First-principles data

Q: What does r²SCAN-L give for an atomically thin sheet of Hf4ZrS10 [#12] (2 layers)?
A: The IP is 6.54 eV.

Q: What does HSE06 hybrid DFT give for an atomically thin sheet of Pt2Se3Te [#12] (1 layer) (remark: doubtful: this k-mesh is coarse for a metal)?
A: The IP is 5.55 eV.

Q: What does HSEsol give for an atomically thin sheet of Pt2S3Se?
A: The IP is 6.67 eV.

Q: What does HSE12s give for the RbBrF2 (11-20) surface [#166] (9.1 Å film)?
A: The IP is 7.28 eV.

Task: estimate the HSEsol result for the RbMgSbBr6 (11-20) surface [#149] (7.1 Å film).
Answer: IP 7.62 eV

Task: estimate the DFT (PBEsol) result for the Li2CN2 (100) surface [#139] (3.7 Å film).
Answer: IP 4.97 eV

Q: What does DFT (PBEsol) give for the (100) surface of Pb4GeTe5 [I4] (15.0 Å film)?
A: The IP is 4.68 eV.

Q: What does HSE03 give for the (100) surface of InGa2As2Sb [Imm2] (4.2 Å film)?
A: The IP is 5.33 eV.